Computed values

Task: estimate the MACE-MPA-0 (machine-learned potential) result for O substituting for N in Ti6CN2 (P42/mnm) (1 in 8).
Answer: substitutional energy -1.8 eV